First-principles data

formula, space group, functional, formation energy [eV per atom]
V3Mo2Cr4, "P-3m1, No. 164", DFT-PBEsol, -0.06